{"compound": "Zn at the Σ3 (111)[1-10] symmetric tilt grain boundary in fcc Rh", "system": "one solute atom per 0.75 nm²", "method": "PBEsol", "remark": "the same calculation in r2SCAN missed its lab check", "solute segregation energy to the lowest-energy site from a substitutional site in bulk Rh (negative if bound) [eV]": -0.11}